Relaxed structures from a DFT study of these cases:
- N on Si's site with added H near the interface of pseudomorphic Si0.75Ge0.25 on Si(001)
- N on Si's site near the interface of pseudomorphic Si0.75Ge0.25 on Si(001)

They can include metastable forms and reference structures, such as a clean host or a free molecule. Learned potentials proposed many of the starting structures, and made any amorphous part.

A periodic cell (Ge30HNSi209, charge -1, net moment 1 μB), relaxed in r2SCAN:
241
Lattice="12.174 0 0 0 12.174 0 0 0 32.9198" pbc="T T T"
Si 7.913 0.602 0.689
Si 11.562 1.855 0.693
Si 3.037 3.034 0.712
Si 6.679 4.289 0.691
Ge 10.343 5.478 0.715
Si 1.829 6.686 0.711
Si 5.469 7.927 0.707
Ge 9.12 9.137 0.715
Ge 0.628 10.312 0.692
Si 4.267 11.568 0.715
Ge 0.012 0.029 2.088
Si 3.659 1.219 2.082
Ge 7.309 2.447 2.084
Si 10.968 3.636 2.103
Si 2.407 4.852 2.064
Si 6.104 6.11 2.057
Si 9.749 7.312 2.119
Si 1.23 8.482 2.108
Si 4.855 9.741 2.086
Si 8.471 10.982 2.087
Ge 4.247 5.5 3.442
Si 7.909 6.715 3.437
Si 1.862 0.614 3.467
Si 5.468 1.804 3.463
Si 9.162 3.038 3.474
Si 0.601 4.277 3.459
Si 11.579 7.898 3.473
Si 3.04 9.138 3.465
Si 6.667 10.36 3.459
Ge 10.305 11.573 3.494
Si 6.087 0.01 4.84
Si 3.61 7.323 4.844
Si 7.29 8.524 4.786
Si 10.971 9.715 4.824
Si 2.466 10.978 4.821
Si 9.721 1.253 4.886
Ge 1.209 2.438 4.869
Ge 4.868 3.631 4.88
Ge 8.53 4.885 4.853
Si 0.002 6.08 4.852
Si 7.89 0.654 6.216
Si 10.38 5.474 6.249
Si 1.817 6.686 6.223
Ge 5.478 7.891 6.205
Ge 9.129 9.093 6.193
Ge 0.618 10.371 6.215
Si 4.258 11.623 6.199
Si 11.533 1.829 6.268
Si 3.027 3.055 6.286
Si 6.706 4.261 6.265
Si 0 0.027 7.637
Si 3.652 1.23 7.621
Si 7.303 2.447 7.621
Si 10.955 3.657 7.633
Si 2.425 4.884 7.625
Si 6.08 6.062 7.628
Si 9.713 7.264 7.607
Si 1.2 8.503 7.577
Ge 4.879 9.794 7.595
Ge 8.545 10.993 7.602
Si 1.826 0.635 8.99
Si 5.473 1.862 8.98
Si 9.128 3.038 8.994
Si 0.604 4.275 8.998
Si 4.259 5.456 8.988
Si 7.908 6.661 8.975
Ge 11.536 7.934 8.992
Ge 2.998 9.148 8.986
Si 6.717 10.376 8.979
Si 10.381 11.577 9.021
Ge 6.116 0.03 10.369
Si 9.738 1.214 10.36
Si 1.242 2.461 10.357
Si 4.863 3.654 10.379
Si 8.491 4.851 10.353
Si 0.003 6.096 10.364
Ge 3.654 7.286 10.4
Ge 7.319 8.534 10.354
Si 10.949 9.769 10.426
Si 2.372 10.985 10.365
Si 3.031 3.072 11.748
Si 6.69 4.272 11.741
Ge 10.323 5.509 11.745
Ge 4.217 11.579 11.748
Si 7.955 0.628 11.77
Ge 11.582 1.81 11.754
Si 1.782 6.695 11.755
Si 5.509 7.904 11.761
Si 9.128 9.158 11.792
Si 0.609 10.356 11.782
Si 3.626 1.253 13.12
Si 7.322 2.451 13.097
Si 2.438 4.911 13.101
Si 6.064 6.093 13.107
Si 1.235 8.526 13.127
Ge 10.96 3.666 13.207
Si 9.671 7.322 13.16
Ge 4.875 9.719 13.179
Si 8.526 10.982 13.159
Si 0.026 12.159 13.178
Si 4.265 5.446 14.415
Si 1.864 0.606 14.52
Ge 5.476 1.868 14.469
Si 9.066 3.071 14.539
Si 0.685 4.266 14.521
Si 7.854 6.67 14.525
Ge 11.543 7.936 14.509
Si 10.362 11.565 14.519
Si 3.022 9.096 14.558
Si 6.721 10.376 14.556
Si 3.65 7.227 15.837
Si 6.096 0.033 15.9
Ge 9.782 1.249 15.915
Ge 1.458 2.496 15.945
H 4.739 4.05 15.882
Si 8.29 4.804 15.932
Ge 12.127 6.042 15.931
Si 7.289 8.511 15.893
Si 10.945 9.769 15.919
Si 2.449 10.955 15.889
N 4.908 3.575 16.808
Si 5.45 7.88 17.243
Si 7.913 0.603 17.294
Si 11.682 1.869 17.287
Si 10.201 5.417 17.269
Si 1.847 6.673 17.277
Si 9.117 9.117 17.264
Si 0.621 10.358 17.263
Si 4.279 11.559 17.264
Si 3.338 3.095 17.445
Si 6.463 4.146 17.418
Si 0.018 0.005 18.637
Si 10.95 3.649 18.643
Si 9.724 7.287 18.627
Si 1.231 8.515 18.618
Si 4.869 9.717 18.615
Si 8.516 10.941 18.637
Si 3.691 1.166 18.701
Si 7.312 2.39 18.704
Si 2.448 4.881 18.687
Si 6.071 6.095 18.669
Si 1.829 0.599 20.021
Si 9.146 3.026 20.024
Si 0.6 4.267 20.006
Si 7.911 6.695 20.009
Si 11.569 7.899 19.975
Si 3.045 9.129 19.996
Si 6.69 10.327 19.997
Si 10.353 11.56 19.988
Si 5.499 1.777 20.07
Si 4.258 5.505 20.051
Si 10.96 9.727 21.345
Si 9.746 1.197 21.376
Si 1.214 2.435 21.365
Si 4.873 3.646 21.377
Si 8.525 4.864 21.365
Si -0.001 6.091 21.366
Si 3.647 7.324 21.395
Si 7.304 8.516 21.373
Si 2.438 10.945 21.373
Si 6.1 12.129 21.405
Si 7.927 0.587 22.745
Si 11.57 1.817 22.731
Si 3.041 3.042 22.729
Si 6.701 4.253 22.732
Si 10.348 5.477 22.727
Si 1.818 6.701 22.737
Si 5.481 7.917 22.742
Si 9.137 9.127 22.722
Si 0.605 10.336 22.723
Si 4.259 11.547 22.745
Si 3.65 1.213 24.089
Si 7.309 2.424 24.089
Si 10.957 3.648 24.087
Si 2.432 4.868 24.089
Si 6.089 6.082 24.091
Si 9.74 7.301 24.088
Si 1.21 8.52 24.099
Si 4.871 9.732 24.11
Si 8.536 10.943 24.103
Si 0.003 12.164 24.089
Si 5.479 1.821 25.447
Si 9.133 3.038 25.45
Si 0.607 4.258 25.45
Si 4.26 5.474 25.448
Si 1.827 0.604 25.451
Si 7.915 6.692 25.45
Si 11.56 7.91 25.457
Si 3.039 9.125 25.458
Si 6.701 10.343 25.459
Si 10.357 11.56 25.46
Si 9.742 1.216 26.816
Si 1.217 2.433 26.811
Si 4.87 3.647 26.807
Si 8.521 4.863 26.81
Si 12.171 6.082 26.814
Si 3.65 7.298 26.811
Si 7.307 8.516 26.815
Si 10.959 9.735 26.821
Si 2.436 10.955 26.814
Si 6.088 12.172 26.813
Si 7.911 0.608 28.173
Si 11.568 1.828 28.176
Si 3.045 3.042 28.169
Si 6.692 4.256 28.17
Si 10.344 5.471 28.172
Si 1.826 6.693 28.172
Si 5.478 7.907 28.167
Si 9.13 9.13 28.177
Si 0.613 10.346 28.175
Si 4.261 11.564 28.174
Si 0.005 0 29.532
Si 3.652 1.219 29.535
Si 7.299 2.432 29.535
Si 10.956 3.652 29.541
Si 2.436 4.869 29.53
Si 6.079 6.081 29.53
Si 9.734 7.298 29.53
Si 1.223 8.521 29.533
Si 4.873 9.733 29.526
Si 8.52 10.959 29.535
Si 1.828 0.61 30.896
Si 5.474 1.827 30.903
Si 9.124 3.04 30.895
Si 0.615 4.264 30.894
Si 4.256 5.479 30.899
Si 7.902 6.695 30.886
Si 11.564 7.908 30.881
Si 3.054 9.125 30.892
Si 6.691 10.349 30.891
Si 10.351 11.573 30.889
Si 8.495 4.867 32.241
Si 0.019 6.098 32.248
Si 7.276 8.515 32.244
Si 10.953 9.736 32.224
Si 2.472 10.961 32.242
Si 9.741 1.219 32.261
Si 1.22 2.438 32.257
Si 4.857 3.654 32.265
Si 3.65 7.304 32.268
Si 6.085 12.172 32.26

A periodic cell (Ge30HNSi209, charge +1, net moment 1 μB), relaxed in HSE06:
241
Lattice="12.174 0 0 0 12.174 0 0 0 32.9198" pbc="T T T"
Si 7.916 0.597 0.688
Si 11.564 1.851 0.693
Si 3.038 3.027 0.711
Si 6.68 4.285 0.689
Ge 10.344 5.471 0.716
Si 1.831 6.681 0.707
Si 5.471 7.924 0.705
Ge 9.121 9.133 0.715
Ge 0.631 10.304 0.691
Si 4.272 11.562 0.717
Ge 0.015 0.021 2.091
Si 3.661 1.21 2.083
Ge 7.311 2.44 2.086
Si 10.968 3.625 2.11
Si 2.406 4.844 2.06
Si 6.109 6.106 2.054
Si 9.754 7.305 2.123
Si 1.234 8.473 2.11
Si 4.862 9.733 2.09
Si 8.473 10.976 2.092
Ge 4.252 5.485 3.437
Si 7.916 6.699 3.439
Si 1.869 0.6 3.473
Si 5.473 1.784 3.467
Si 9.166 3.016 3.487
Si 0.604 4.265 3.461
Si 11.587 7.883 3.48
Si 3.046 9.124 3.467
Si 6.676 10.341 3.469
Ge 10.309 11.559 3.505
Si 3.615 7.305 4.841
Si 7.306 8.501 4.798
Si 10.982 9.696 4.835
Si 2.477 10.96 4.827
Si 6.093 12.163 4.848
Si 9.721 1.23 4.91
Ge 1.211 2.424 4.875
Ge 4.872 3.614 4.881
Ge 8.538 4.869 4.862
Si 0.007 6.064 4.86
Si 7.889 0.615 6.241
Si 1.829 6.659 6.225
Ge 5.487 7.86 6.207
Ge 9.152 9.052 6.216
Ge 0.634 10.349 6.228
Si 4.268 11.598 6.21
Si 11.538 1.813 6.283
Si 3.034 3.032 6.291
Si 6.713 4.234 6.27
Si 10.391 5.449 6.264
Si 0.015 0.012 7.645
Si 3.66 1.208 7.628
Si 7.309 2.421 7.63
Si 2.435 4.859 7.632
Si 6.087 6.031 7.634
Si 9.742 7.224 7.647
Si 1.214 8.468 7.585
Ge 4.888 9.759 7.605
Ge 8.544 10.939 7.632
Si 10.964 3.638 7.655
Si 1.841 0.616 9.004
Si 5.482 1.832 8.986
Si 9.13 3.012 9.008
Si 0.625 4.249 9.016
Si 4.269 5.418 8.998
Si 7.91 6.623 8.987
Ge 11.587 7.881 9.038
Ge 3.012 9.103 9.002
Si 6.712 10.3 9.024
Si 10.399 11.542 9.018
Si 9.763 1.182 10.349
Si 1.263 2.443 10.379
Si 4.874 3.621 10.393
Si 8.489 4.827 10.371
Si 0.071 6.039 10.437
Ge 3.666 7.232 10.428
Ge 7.303 8.443 10.428
Si 10.966 9.739 10.424
Si 2.366 10.947 10.36
Ge 6.129 12.169 10.368
Si 7.987 0.576 11.75
Ge 10.328 5.495 11.744
Ge 4.23 11.506 11.726
Ge 11.595 1.781 11.757
Si 3.061 3.038 11.782
Si 6.687 4.231 11.771
Si 9.146 9.138 11.786
Si 0.617 10.321 11.786
Si 1.869 6.623 11.87
Si 5.477 7.784 11.866
Si 3.594 1.172 13.097
Si 7.384 2.412 13.069
Si 9.704 7.324 13.148
Si 1.247 8.5 13.144
Ge 10.946 3.647 13.186
Ge 4.886 9.674 13.194
Si 8.548 10.951 13.155
Si 0.026 12.125 13.177
Si 2.514 4.8 13.271
Si 6.073 5.958 13.278
Ge 5.573 1.556 14.309
Si 1.852 0.563 14.53
Si 9.078 3.062 14.547
Si 0.629 4.258 14.535
Si 7.909 6.697 14.533
Ge 11.548 7.946 14.523
Si 6.752 10.317 14.538
Si 10.364 11.555 14.522
Si 3.025 9.083 14.562
Si 4.295 5.372 14.807
H 5.016 3.235 15.63
Ge 9.772 1.238 15.912
Ge 1.354 2.469 15.911
Si 8.373 4.856 15.898
Ge 12.129 6.061 15.943
Si 7.309 8.506 15.916
Si 10.944 9.778 15.932
Si 2.446 10.933 15.913
Si 6.128 12.101 15.925
Si 3.629 7.302 15.98
N 4.745 4.051 16.222
Si 3.245 3.274 17.238
Si 6.423 4.344 17.219
Si 7.9 0.631 17.291
Si 11.631 1.876 17.311
Si 10.224 5.456 17.296
Si 1.792 6.746 17.335
Si 5.46 7.983 17.292
Si 9.117 9.153 17.282
Si 0.603 10.388 17.279
Si 4.263 11.6 17.262
Si 0.009 0.036 18.648
Si 3.72 1.327 18.566
Si 7.197 2.493 18.566
Si 10.932 3.676 18.648
Si 9.714 7.324 18.641
Si 2.444 4.949 18.677
Si 6.024 6.158 18.66
Si 1.194 8.58 18.664
Si 4.857 9.801 18.659
Si 8.51 10.982 18.651
Si 1.857 0.696 19.944
Si 9.064 3.083 19.949
Si 5.476 1.853 20.024
Si 0.595 4.287 19.996
Si 7.893 6.715 19.999
Si 11.543 7.939 20.004
Si 3.033 9.178 20.012
Si 6.69 10.379 20.017
Si 10.343 11.596 19.998
Si 4.242 5.541 20.059
Si 9.695 1.254 21.33
Si 2.443 11.031 21.335
Si 6.084 0.026 21.378
Si 1.211 2.469 21.353
Si 4.859 3.686 21.376
Si 8.503 4.89 21.354
Si 12.172 6.119 21.359
Si 3.634 7.367 21.398
Si 7.285 8.543 21.366
Si 10.941 9.77 21.361
Si 7.907 0.634 22.73
Si 11.538 1.859 22.692
Si 3.029 3.076 22.727
Si 6.689 4.285 22.732
Si 10.34 5.498 22.71
Si 1.809 6.732 22.737
Si 5.471 7.948 22.743
Si 9.118 9.152 22.722
Si 0.607 10.398 22.697
Si 4.252 11.6 22.729
Si 12.152 0.035 24.066
Si 3.64 1.249 24.087
Si 7.297 2.457 24.09
Si 10.948 3.675 24.075
Si 2.424 4.901 24.089
Si 6.08 6.112 24.091
Si 9.732 7.324 24.076
Si 1.207 8.57 24.077
Si 4.86 9.774 24.093
Si 8.512 10.977 24.087
Si 1.807 0.636 25.436
Si 5.469 1.847 25.447
Si 9.127 3.062 25.444
Si 0.598 4.283 25.442
Si 4.254 5.499 25.448
Si 7.912 6.713 25.445
Si 11.557 7.941 25.437
Si 3.033 9.157 25.445
Si 10.341 11.586 25.442
Si 6.688 10.372 25.451
Si 6.077 0.021 26.81
Si 9.733 1.236 26.808
Si 1.208 2.457 26.806
Si 4.863 3.671 26.807
Si 8.516 4.884 26.807
Si 12.167 6.111 26.801
Si 3.643 7.326 26.802
Si 7.301 8.539 26.804
Si 10.948 9.759 26.805
Si 2.422 10.983 26.801
Si 7.905 0.623 28.168
Si 11.562 1.842 28.17
Si 3.039 3.058 28.166
Si 6.69 4.271 28.168
Si 10.343 5.49 28.164
Si 1.822 6.711 28.163
Si 5.474 7.924 28.16
Si 9.125 9.147 28.168
Si 0.604 10.362 28.164
Si 4.249 11.582 28.167
Si 0 0.012 29.526
Si 3.647 1.233 29.532
Si 7.295 2.444 29.532
Si 10.953 3.666 29.534
Si 2.432 4.884 29.525
Si 6.075 6.096 29.524
Si 9.73 7.313 29.522
Si 1.217 8.536 29.526
Si 4.867 9.748 29.518
Si 8.516 10.972 29.53
Si 1.826 0.614 30.893
Si 5.472 1.833 30.901
Si 9.123 3.046 30.891
Si 0.614 4.269 30.89
Si 4.254 5.485 30.895
Si 7.9 6.702 30.88
Si 11.561 7.913 30.875
Si 3.052 9.13 30.886
Si 6.687 10.356 30.885
Si 10.349 11.579 30.884
Si 8.493 4.87 32.236
Si 0.018 6.1 32.244
Si 7.273 8.519 32.239
Si 10.952 9.739 32.219
Si 2.475 10.963 32.24
Si 6.085 0.001 32.259
Si 9.741 1.222 32.259
Si 1.218 2.44 32.254
Si 4.854 3.657 32.263
Si 3.649 7.307 32.265

A periodic cell (Ge30HNSi209), relaxed in HSE06:
241
Lattice="12.174 0 0 0 12.174 0 0 0 32.9198" pbc="T T T"
Si 7.917 0.593 0.689
Si 11.565 1.847 0.693
Si 3.039 3.024 0.711
Si 6.681 4.281 0.689
Ge 10.345 5.467 0.716
Si 1.832 6.677 0.707
Si 5.473 7.92 0.705
Ge 9.122 9.13 0.715
Ge 0.632 10.301 0.692
Si 4.273 11.558 0.718
Ge 0.016 0.016 2.093
Si 3.662 1.206 2.085
Ge 7.312 2.435 2.088
Si 10.968 3.62 2.111
Si 2.407 4.84 2.06
Si 6.111 6.101 2.055
Si 9.756 7.301 2.123
Si 1.236 8.468 2.11
Si 4.865 9.728 2.091
Si 8.474 10.972 2.094
Ge 4.254 5.477 3.438
Si 7.918 6.692 3.441
Si 1.871 0.593 3.475
Si 5.474 1.777 3.47
Si 9.167 3.01 3.49
Si 0.606 4.257 3.462
Si 11.589 7.877 3.482
Si 3.05 9.117 3.468
Si 6.679 10.334 3.472
Ge 10.311 11.552 3.509
Si 3.618 7.296 4.843
Si 7.309 8.492 4.801
Si 10.986 9.688 4.839
Si 2.481 10.952 4.829
Si 9.722 1.222 4.914
Ge 1.213 2.417 4.878
Ge 4.874 3.606 4.886
Ge 8.54 4.862 4.867
Si 0.009 6.055 4.862
Si 6.095 12.155 4.852
Si 7.891 0.604 6.247
Si 1.832 6.645 6.226
Ge 5.489 7.849 6.21
Ge 9.157 9.04 6.221
Ge 0.641 10.337 6.231
Si 4.271 11.587 6.216
Si 11.541 1.805 6.288
Si 3.037 3.022 6.296
Si 6.715 4.224 6.275
Si 10.395 5.44 6.269
Si 0.023 0.001 7.645
Si 3.664 1.198 7.633
Si 7.312 2.411 7.636
Si 2.439 4.848 7.638
Si 6.089 6.02 7.641
Si 1.217 8.452 7.586
Ge 4.89 9.745 7.609
Ge 8.546 10.925 7.637
Si 10.968 3.63 7.663
Si 9.746 7.212 7.657
Si 1.846 0.606 9.011
Si 5.486 1.821 8.994
Si 9.132 3.003 9.015
Si 0.631 4.238 9.026
Si 4.273 5.403 9.007
Si 7.912 6.61 8.996
Ge 11.597 7.865 9.048
Ge 3.012 9.081 9.004
Si 6.715 10.28 9.029
Si 10.409 11.528 9.015
Si 9.775 1.166 10.344
Si 1.273 2.435 10.392
Si 4.878 3.608 10.407
Si 8.487 4.814 10.383
Ge 3.668 7.216 10.44
Ge 7.298 8.423 10.443
Si 10.971 9.727 10.426
Si 2.369 10.925 10.354
Ge 6.132 12.149 10.366
Si 0.083 6.026 10.454
Si 8.005 0.553 11.734
Ge 4.226 11.479 11.714
Ge 11.598 1.774 11.762
Si 3.069 3.023 11.804
Si 6.691 4.211 11.792
Ge 10.332 5.483 11.75
Si 9.151 9.121 11.787
Si 0.621 10.312 11.789
Si 1.884 6.6 11.896
Si 5.478 7.747 11.89
Si 7.393 2.363 13.049
Si 3.621 1.133 13.079
Si 1.251 8.494 13.149
Ge 10.944 3.639 13.198
Si 9.704 7.311 13.154
Ge 4.888 9.655 13.192
Si 8.555 10.934 13.152
Si 0.036 12.122 13.184
Si 2.55 4.788 13.315
Si 6.05 5.92 13.319
Ge 5.567 1.595 14.332
Si 1.866 0.583 14.524
Si 9.062 3.054 14.541
Si 0.633 4.256 14.537
Si 7.907 6.676 14.535
Ge 11.548 7.941 14.526
Si 6.76 10.291 14.537
Si 10.367 11.555 14.521
Si 3.02 9.103 14.568
Si 4.307 5.329 14.925
H 5.206 2.803 15.18
Ge 9.777 1.242 15.912
Ge 1.4 2.493 15.923
Si 8.327 4.834 15.907
Ge 12.122 6.057 15.95
Si 7.307 8.488 15.914
Si 10.945 9.779 15.932
Si 2.448 10.955 15.912
Si 6.139 12.081 15.889
Si 3.619 7.32 15.967
N 4.67 4.272 16.381
Si 3.321 3.364 17.206
Si 6.31 4.367 17.185
Si 7.888 0.639 17.277
Si 11.65 1.891 17.297
Si 10.197 5.451 17.285
Si 1.791 6.75 17.337
Si 5.451 7.984 17.294
Si 9.112 9.155 17.277
Si 0.604 10.399 17.276
Si 4.276 11.62 17.25
Si 3.727 1.371 18.527
Si 7.168 2.52 18.527
Si 0.01 0.051 18.64
Si 10.925 3.681 18.642
Si 9.709 7.326 18.637
Si 4.858 9.815 18.648
Si 8.506 10.993 18.64
Si 2.421 4.947 18.686
Si 6.039 6.168 18.668
Si 1.193 8.588 18.659
Si 1.87 0.718 19.918
Si 9.041 3.091 19.922
Si 5.473 1.862 20.009
Si 0.577 4.304 20.001
Si 4.236 5.555 20.047
Si 7.892 6.737 20.007
Si 11.539 7.949 19.997
Si 3.034 9.19 20.004
Si 6.688 10.39 20.011
Si 10.34 11.609 19.987
Si 9.684 1.27 21.314
Si 1.206 2.478 21.341
Si 8.499 4.898 21.344
Si 2.443 11.05 21.318
Si 6.08 0.039 21.369
Si 4.855 3.697 21.362
Si 12.161 6.133 21.362
Si 3.632 7.376 21.391
Si 7.286 8.561 21.369
Si 10.937 9.782 21.353
Si 7.904 0.643 22.722
Si 11.532 1.866 22.678
Si 3.026 3.085 22.716
Si 6.684 4.293 22.721
Si 10.33 5.506 22.708
Si 1.806 6.743 22.731
Si 5.468 7.958 22.739
Si 9.118 9.167 22.722
Si 0.607 10.409 22.684
Si 4.25 11.609 22.72
Si 12.147 0.043 24.056
Si 3.637 1.258 24.078
Si 7.294 2.466 24.082
Si 10.946 3.681 24.067
Si 2.422 4.908 24.08
Si 6.078 6.119 24.084
Si 9.726 7.333 24.073
Si 1.204 8.581 24.069
Si 4.857 9.784 24.088
Si 8.51 10.991 24.084
Si 1.804 0.642 25.427
Si 5.467 1.853 25.44
Si 9.125 3.067 25.438
Si 0.597 4.288 25.436
Si 4.252 5.504 25.441
Si 7.907 6.721 25.442
Si 11.555 7.948 25.431
Si 3.031 9.164 25.44
Si 6.686 10.38 25.446
Si 10.34 11.594 25.439
Si 6.075 0.027 26.806
Si 9.732 1.242 26.805
Si 1.207 2.462 26.8
Si 4.861 3.676 26.802
Si 8.515 4.889 26.801
Si 12.165 6.116 26.794
Si 3.641 7.332 26.796
Si 7.297 8.546 26.801
Si 10.946 9.765 26.801
Si 2.419 10.99 26.795
Si 7.904 0.627 28.164
Si 11.561 1.846 28.167
Si 3.038 3.06 28.162
Si 6.689 4.274 28.164
Si 10.342 5.494 28.16
Si 1.821 6.714 28.159
Si 5.472 7.927 28.156
Si 9.123 9.15 28.164
Si 0.603 10.365 28.16
Si 4.247 11.586 28.163
Si -0.001 0.015 29.524
Si 3.646 1.235 29.53
Si 7.295 2.446 29.53
Si 10.953 3.669 29.532
Si 2.431 4.886 29.521
Si 6.074 6.098 29.521
Si 9.729 7.315 29.519
Si 1.216 8.538 29.523
Si 4.865 9.75 29.515
Si 8.515 10.974 29.527
Si 1.826 0.614 30.892
Si 5.472 1.832 30.899
Si 9.124 3.046 30.889
Si 0.615 4.27 30.888
Si 4.254 5.485 30.893
Si 7.9 6.702 30.878
Si 11.561 7.913 30.873
Si 3.052 9.13 30.884
Si 6.687 10.356 30.883
Si 10.349 11.579 30.882
Si 8.493 4.869 32.235
Si 0.018 6.099 32.243
Si 7.273 8.518 32.238
Si 10.952 9.738 32.218
Si 2.475 10.962 32.239
Si 6.085 0 32.258
Si 9.741 1.221 32.258
Si 1.218 2.439 32.253
Si 4.854 3.656 32.262
Si 3.649 7.306 32.264
